Computed values

the reaction RhCl(CO)2* → Rh(CO)2* + Cl* on Rh(111) precovered with 11.9 H per nm², 1.01 nm² cell | rev-vdW-DF2 | transition-state Rh–Cl bond length for the bond being broken 3.33 Å | ν_imag of the transition state (magnitude, slab frozen) 5 cm^-1 | net Bader charge of the adsorbate at the transition state -0.21 e | zero-point energy correction to the forward activation energy -0.01 eV